Calculated properties

1. heavily Hf-doped In2O3 (Ia-3) with 3.12% substitution on the In sublattice (9.5×10²⁰ cm⁻³), periodic array of neutral dopants, site beside 6 O, at the undoped r2SCAN lattice, a competing form, moved to the site beside 6 O, site symmetry -3: r2SCAN (remark: not checked against measurements) energy relative to the preferred form with site symmetry 2 0.15 eV, mean nearest-neighbor distance of Hf 2.092 Å, displacement of Hf from the lattice site 0.00 Å